Computed values

Mobile electrons in Ba<sub>3</sub>Bi<sub>2</sub>Te<sub>2</sub>S<sub>4</sub> (R-3m) was studied in r²SCAN with spin–orbit coupling (remark: The undoped crystal's own electrons and holes change the coefficient by 10 μV/K or more up to 10¹⁸ per cm³ at 600 K and up to 10¹⁹ at 900 K, and the second set's often at heavier doping and lower temperature too. Those values hang on the gap, and on giving electrons and holes the same relaxation time. r2SCAN usually makes a gap too narrow. HSE06 gives these bands a gap of 0.33 eV), where its highest power factor over relaxation time (with a coefficient of at least 100 microvolt per K, 600 K) equals 3.9 ×10¹⁰ W/(m K² s) and its highest power factor over relaxation time (with a coefficient of at least 100 microvolt per K, 900 K) equals 6.9 ×10¹⁰ W/(m K² s).

Within HSE06, Ce<sub>2</sub>O<sub>2</sub>IBr (P4mm) is found to have a sizes of the largest moments within atomic spheres (Ce) of 0.94 μB.

Mn<sub>2</sub>NiPt<sub>8</sub> (C2/m) was studied in r²SCAN, where its field gradient's asymmetry (Mn) equals 0.12.

LaCrN3 (C2/c) was studied in GW (G0W0 from r²SCAN), where its theoretical least direct gap equals 2.17 eV, its theoretical band gap with spin-orbit coupling equals 2.12 eV and its theoretical least direct gap with spin-orbit coupling equals 2.17 eV.